Simulation summary

Crystal  System  Method  Remark  Result
clean Co(0001)  reaction SiH2Cl* → SiH2* + Cl* (further dissociation; following SiH2Cl2 → SiH2Cl* + Cl*; the grafted Si is bonded to three Co of the surface), periodic surface cell, 0.84 nm²  transition-state theory on RPBE//r2SCAN+rVV10  not checked against measurements  log10 of the rate constant of crossing the barrier in s⁻¹ (100 °C) 7.6; log10 of the rate constant of crossing the barrier in s⁻¹ (200 °C) 8.7; log10 of the rate constant of crossing the barrier in s⁻¹ (300 °C) 9.4; log10 of the rate constant of crossing the barrier in s⁻¹ (400 °C) 9.9
all-amorphous Al₂O₃-on-SiO₂ stack  Al atom (bonded to 4 O at 1.71 to 1.83 Å; 3.0 Å from the defect's centre; 5.4 Å into the amorphous Al2O3 from the interface) at an O vacancy (charge 0; 5.2 Å into the amorphous Al2O3 from the interface) in a stack  HSE06 ΔSCF  atoms' shifts narrowly missed their lab check; one small model of the interface; the frozen core made Al's shifts 12% off in test molecules  core-level Al 2p binding-energy shift (relative to the mean line inside the amorphous Al2O3 without the defect) 0.33 eV
the gas-phase oxidative addition NbCp(CO)3 + SiH2Cl2 → NbH(SiHCl2)Cp(CO)3  -  ωB97X-D3(BJ)  -  Si-H distance (broken bond, in the product) 2.60 Å; Si-H Mayer bond order (broken bond, in the product) 0.02; Nb-Si distance (new bond in the product) 2.58 Å; Nb-Si Mayer bond order (new bond in the product) 0.90; Nb-H distance (new bond in the product) 1.79 Å; Nb-H Mayer bond order (new bond in the product) 0.77
GaP (gallium phosphide)  point defect V_P, μ_tot(q = 0) = 1 μB, μ_tot(q = -1) = 0 μB  DD-r2SCAN  one charge is never the lowest (negative U); one vibration describes it poorly; from an extrapolated curve; such barriers missed their lab check, and real ones can be far lower  classical capture barrier from the configuration-coordinate curves (hole capture at charge -1) 0.68 eV